DFT results

Compound & Space group & Theory & Result \\
\hline
PrNiB2 & Amm2 & PBEsol & density of states within about 0.4 eV of the Fermi level 1.806 states/eV per atom; largest spin moment on one atom 1.732 μB \\
AgAu₂CuCs₄ & Pmm2 & AM05 & density of states within about 0.4 eV of the Fermi level 0.259 states/eV per atom; energy of mixing from Cs4Au3Ag and Cs4Cu3Ag in the Pmm2 structure -11.05 meV/atom \\
NiCoLa₂O₆ & R-3 & PBEsol & density of states within about 0.4 eV of the Fermi level 0.539 states/eV per atom; spin polarisation near the Fermi level -43.85 %; largest spin moment on one atom 0.923 μB \\
Sn₂Ta₂S₇Se & P3m1 & optB86b-vdW & density of states within about 0.4 eV of the Fermi level 0.319 states/eV per atom \\